Simulation summary

Cu$_{5}$Au$_{2}$Zn$_{5}$ (space group C2/m) by r2SCAN => electric field gradient (EFG) V$_{zz}$ at gold nuclei 9.61 ×10²¹ V/m², Au-site field-gradient asymmetry parameter 0.45, Au quadrupolar coupling constant C$_{Q}$ (absolute value) 127 MHz, highest NQR transition frequency for Au 65.7 MHz
F-43m AlAs(110) on Fm-3m PbSe(100) by r2SCAN+rVV10 with HSE06 band edges (remark: this method missed its lab check) => E$_{v}$(AlAs) - E$_{v}$(PbSe) -0.09 eV, E$_{c}$(AlAs) - E$_{c}$(PbSe) 1.73 eV
BaSn(PO4)2 (space group C2/m), Al on Sn's site, in the growth that favours it most by r2SCAN with HSE06 band edges (remark: further charges may be stable) => formation energy for E$_{F}$ in the middle of the band gap -0.10 eV
tetragonal InGaSb$_{2}$(100) [zincblende (110)]/spinel MgSc$_{2}$S$_{4}$(110) junction by r2SCAN+rVV10 with HSE06 band edges => E$_{v}$(InGaSb$_{2}$) - E$_{v}$(MgSc$_{2}$S$_{4}$) 2.57 eV, E$_{c}$(InGaSb$_{2}$) - E$_{c}$(MgSc$_{2}$S$_{4}$) 0.05 eV
Al$_{0.9}$Ba$_{0.1}$O$_{1.05}$N$_{0.26}$ gate dielectric on GaN by r2SCAN with hybrid band edges (remark: a learned potential made the glass; this method missed its lab check) => hole tunneling barrier 0.025 eV
ThAu$_{2}$Si$_{2}$ (space group I4/mmm) by r2SCAN => electric field gradient (EFG) V$_{zz}$ at thorium nuclei -0.37 ×10²¹ V/m², Th quadrupolar coupling constant C$_{Q}$ (absolute value) 27.6 MHz, highest NQR transition frequency for Th 8.29 MHz, electric field gradient (EFG) V$_{zz}$ at gold nuclei -14.5 ×10²¹ V/m², Au-site field-gradient asymmetry parameter 0.00
LaCeOs2P2O2 (space group P4mm) by r2SCAN => Os quadrupolar coupling constant C$_{Q}$ (absolute value) 499 MHz, highest NQR transition frequency for Os 250 MHz, O-site field-gradient asymmetry parameter 0.14
MgZn4S5 (space group P3m1), holes by r2SCAN + spin-orbit coupling => (PF/τ)_max (300 K) 5.7 ×10¹⁰ W/(m K² s), (PF/τ)_max (600 K) 17 ×10¹⁰ W/(m K² s), (PF/τ)_max (900 K) 32 ×10¹⁰ W/(m K² s)
amorphous Ti51B38Ta11 by r2SCAN (remark: a learned potential made the glass; the density missed its lab check) => mean coordination by solid-angle shells 11.347, mean bond length by solid-angle shells 2.613 Å
Sr$_{2}$MnZrS$_{5}$ (space group Cmc2$_{1}$) by r2SCAN => root-mean-square displacement of Sr along one axis at 298 K 0.113 Å, root-mean-square displacement of Mn along one axis at 298 K 0.116 Å, root-mean-square displacement of Zr along one axis at 298 K 0.097 Å, root-mean-square displacement of S along one axis at 298 K 0.098 Å
Fe$_{3}$CoAl$_{4}$ (space group P4/mmm) by r2SCAN + spin-orbit coupling => anisotropy constant K -0.34 MJ/m³, E$_{MAE}$ -0.052 meV per magnetic atom
BaAu$_{2}$Ga (space group Pnma), 197Au Mössbauer spectrum by r2SCAN => QS(Au) -3.60 mm/s, electric field gradient (EFG) V$_{zz}$ at gold nuclei -31.5 ×10²¹ V/m², Au-site field-gradient asymmetry parameter 0.70
FeNpBr$_{6}$ (space group P$\bar{3}$1m) by r2SCAN+U+rVV10 => iron 3d occupation number per atom 6.2, centroid of the occupied Fe 3d PDOS (E$_{VBM}$ = 0) -4.07 eV, neptunium 6d occupation number per atom 2.2, neptunium 5f occupation number per atom 3.9, centroid of the occupied Np 5f PDOS (E$_{VBM}$ = 0) -0.64 eV, bromine 4p occupation number per atom 5.3
trigonal AgCuMgF6 (space group P-31c), T = 300 K by r2SCAN => third-order force as a percentage of the second-order force for classical thermal displacements 23, four-phonon percentage of the total scattering rate of heat-carrying phonons 10, percentage contribution of tunneling to thermal conductivity 16
Bi$_{2}$OS$_{2}$ (space group P4/nmm) by r2SCAN + spin-orbit coupling (remark: The undoped crystal's own electrons and holes change the coefficient by 10 μV/K or more up to 10¹⁸ per cm³ at 600 K and up to 10¹⁹ at 900 K, and the second set's often at heavier doping and lower temperature too. Those values, of which some even have their sign reversed, hang on the gap, and on giving electrons and holes the same relaxation time. r2SCAN usually makes a gap too narrow. HSE06 gives these bands a gap of 0.64 eV) => intrinsic σ/τ at 900 K 1.0 ×10¹⁸ per Ω m s
Hf$_{2}$IrGa (space group P2$_{1}$/m), 193Ir Mössbauer spectrum by r2SCAN => QS(Ir) 3.57 mm/s, electric field gradient (EFG) V$_{zz}$ at iridium nuclei 23.0 ×10²¹ V/m², Ir-site field-gradient asymmetry parameter 0.23